Calculated properties

Task: estimate the DFT-r2SCAN result for orthorhombic CaLi4Zn (Cmmm).
Answer: net moment 0.00 μB per atom

Q: What does DFT-r2SCAN give for tetragonal Ba7Hf4NNb2O18 (I4/mmm)?
A: The net moment is 0.02 μB per atom.

Task: estimate the DFT-r2SCAN result for tetragonal Be2BiNi5 (P4/nmm) (remark: the magnetic order is undecided).
Answer: net moment 0.00 μB per atom

Q: What does DFT-r2SCAN give for orthorhombic Al3Co5 (Cmmm)?
A: The net moment is 0.75 μB per atom.

Task: estimate the DFT-r2SCAN result for La31SnO32Se8S16 (Pmm2).
Answer: net moment 0.00 μB per atom

Q: What does DFT-r2SCAN give for monoclinic Ir2S4Zn (C2/m)?
A: The net moment is 0.00 μB per atom.

Task: estimate the DFT-r2SCAN result for tetragonal CuN4Ni14Zn5 (P4/m).
Answer: net moment 0.00 μB per atom

Q: What does r2SCAN+U+rVV10 give for rhombohedral cobalt(II) chromate (R-3)?
A: The net moment is 0.00 μB per atom.